DFT results

Within PBEsol on r²SCAN geometries, vacancy-mediated Cu diffusion in vanadium nitride (space group P$\bar{6}$m2, #187) (on V's site, paired with a vacancy of V, rich limits set by the pure elements or spontaneous vacancies, ignoring other compounds) (remark: the same calculation in r2SCAN missed its lab check; a structure wasn't relaxed in its final electronic state; diffusion in real samples may be far faster) is found to have a V-rich activation energy for diffusion via equilibrium vacancies of 6.87 eV and a N-rich activation energy for diffusion via equilibrium vacancies of 4.11 eV. Within optB88-vdW//r²SCAN+rVV10, the reaction N-H* + MoO2Cl2 → N-MoO2Cl* + HCl at a full inhibitor layer of 1,2,4-triazole (bound by triazole + NH2* → C2H2N3* + NH3; 3.4 per nm²) on amorphous Si3N4 with 4.3 NH2 and 4.3 NH per nm² (1.16 nm² cell) (remark: not checked against measurements; its edge-sharing tetrahedra may be unusually reactive; one patch of a glass that a learned potential made; other bonds change too; the slab has a lower form) is found to have a final-state energy with products adsorbed, relative to reactants at infinite separation of -0.17 eV and a reaction energy including product desorption, relative to the separated reactants of 0.65 eV. An O atom (bonded to 2 In and 1 Ga; 3.23 Å from the defect) at an O vacancy (charge +2; the missing O was bonded to 2 In and 1 Ga; nearest metals In at 2.2 Å, In at 2.2 Å, Ga at 2.3 Å, Ga at 3.5 Å and Ga at 3.5 Å) in amorphous InGaO_x (In/Ga = 1/1) was studied in LAK on r²SCAN geometries (remark: such values missed their lab check; a learned potential made the glass), where its ¹⁷O quadrupole coupling constant (C_Q) equals 4.32 MHz. the sublimation 1/2 Mg2(iPr-amd)4(s) → MgC16H34N4(g) (molecular crystal, space group C2/c, 2 formula units per primitive cell) was studied in PBE0-D4//rev-vdW-DF2 (remark: the same calculation in rev-vdW-DF2 missed its lab check on differences between like compounds), where its static sublimation energy without vibrational contributions equals 122.2 kJ mol⁻¹ and its ΔH$_{sub}$(298 K) estimated as ΔE$_{static}$ − 2RT equals 117.2 kJ mol⁻¹. fcc Al Σ3(111)[1$\bar{1}$0] symmetrical tilt grain boundary with Ti solute (one solute atom per 0.83 nm²) was studied in r²SCAN (remark: only its sign was checked against measurements; may depend on the cell's size), where its Rice-Wang strengthening energy per solute atom (positive = strengthening, negative = embrittling), solute in its most stable site on either fracture surface equals 0.10 eV and its ΔW$_{sep}$ (solute at its lowest-energy fracture-surface site) equals 0.02 J/m^2. Slip by 1/2[110] on (001) in lead telluride (space group Fm$\bar{3}$m, #225) (between atomic planes 3.27 Å apart) was studied in HSE06 on r²SCAN geometries (remark: not checked against measurements), where its γ$_{usf}$ with in-plane atomic positions held fixed and relaxation along the plane normal equals 298 mJ/m². a Si dangling bond (backed by three O) near the interface of nitrided SiO2 on Si(110) (6.1 Å into the amorphous SiO2 from interface 1) was studied in TASK (remark: one site in one model; shallow levels aren't counted), where its equilibrium charge state for any Fermi level position in the Si gap equals 0.00 e. Within rev-vdW-DF2, interstitial N inside the layer in free-standing monolayer ZrNCl (β) (remark: not checked against measurements) is found to have a binding energy of the free neutral atom to the sheet (positive if bound) of 1.77 eV. gaseous Co(CF3)(CO)4 was studied in PBE0-D3(BJ), where its shortest Co-C bond length (center to ligand) equals 1.796 angstrom, its largest Co-C separation between central Co and a ligand C equals 1.972 angstrom, its IAO atomic charge at the Co centre equals 0.66 e and its Bader partial charge on the Co centre equals 0.65 e. the gas-phase reaction [WBr5]2 → 2 WBr5 was studied in r²SCAN-D4//PBE0-D3(BJ) (remark: not checked against measurements; a ground state's spin is unsure; spin-orbit coupling is treated only roughly), where its dissociation enthalpy ΔH at 298 K equals 49.4 kJ mol⁻¹. Within r²SCAN on r²SCAN+rVV10 geometries, one CO molecule in carbon-doped oxide (SiCOH) with one CH3 for every three Si (amorphous Si$_{30}$C$_{10}$O$_{55}$H$_{30}$ model) (at one cell's bottleneck, in a ring of 12 Si and 12 O atoms, centred 1.68 Å from the nearest atom of the undisturbed glass, closest contact O to H 2.33 Å) (remark: not checked against measurements; the glass is a bond-switching model) is found to have an overall permeation barrier along the optimal minimum-energy path (MEP) through the glass, referenced to the isolated gas species of 0.51 eV and a migration energy E$_m$ (deepest site to the peak of the lowest-barrier path across the glass) of 0.58 eV. the elementary step AlHI$_2$* → AlI$_2$* + H* at the Al/Ir-terminated (110) surface of IrAl was studied in rev-vdW-DF2 (remark: this method missed its lab check), where its apparent activation energy relative to the gas-phase reactant equals -3.11 eV. Within harmonic transition-state theory on RPBE//rev-vdW-DF2, CHNH(ads) → CH(ads) + NH(ads) on mixed-terminated (Al/Co) CoAl(110) is found to have a log10(k$_f$/s⁻¹) at 200 °C of 3.4, a log10(k$_f$/s⁻¹) at 300 °C of 5.1, a log10(k$_f$/s⁻¹) at 400 °C of 6.3 and a log10 of the backward rate constant in site⁻¹ s⁻¹ at 300 °C and unit coverages of 2.6. Within rev-vdW-DF2, fluorine ad-atom on a single freestanding sheet of 2H-phase WS$_2$ (remark: not checked against measurements) is found to have a formation enthalpy of the neutral defect with respect to F$_2$(g) of -0.49 eV. Within HSE06, interstitial C near the interface of SiO2 on 4H-SiC(11-20) (2.2 Å into the amorphous SiO2 from interface 1, bonded to 1 O + 1 Si at charge +2, bonded to 1 O + 2 Si at charge -2) (remark: one site in one model; one charge is only metastable; includes a wider rearrangement of the stack; not converged with the cell's size; this method missed its lab check) is found to have a defect level (-1/-2) above E$_V$ of 4H-SiC of 4.28 eV, a -1/-2 transition level below the CBM of 4H-SiC of -1.15 eV, a thermodynamic transition level ε(-1/-2) relative to the valence band maximum of amorphous SiO$_2$ of 6.64 eV and a CTL (-1/-2) depth below the a-SiO$_2$ CBM of 0.83 eV. Within PBEsol, a cluster of 3 Rh atoms on Si(100)-(2×1) whose dimers each bear one OH group and one H atom, with the OH groups confined to one side of the row (lowest form found, including any reaction with the surface) (remark: the same calculation in r2SCAN+rVV10 missed its lab check; may include a change of the surface itself; an atom lies within the surface; it reacts with the surface, and a lower structure may well be missing) is found to have an energy gain per atom on clustering of isolated adatoms (positive if clustering is favourable) of 0.62 eV, an excess energy per atom relative to the bulk metal of -0.07 eV and a cohesive energy per atom of the adsorbed cluster, including its bonding to the surface, vs. free atoms (positive = bound) of 6.75 eV.